Computed values

Cl-terminated Si(100)-(2×1), one Cl per dimer atom, after substituting F for 6.8 Cl per nm², 1.18 nm² cell
functional: rev-vdW-DF2//r²SCAN+rVV10
remark: r2SCAN+rVV10 missed its lab check on level shifts
vacuum potential energy step change from the unmodified surface, relative to the deep-slab potential: 0.54 eV

rearranged, initially bare monoclinic HfO₂(001) surface in which 5.7 O atoms per nm² have each been replaced by 2 F, 1.05 nm² cell
functional: HSE06//r²SCAN+rVV10
vacuum potential energy step change from the unmodified surface, relative to the deep-slab potential: 0.75 eV